PBEsol gives NbMn4Mo5 in P4/mmm a bulk modulus B_0 of 223 GPa.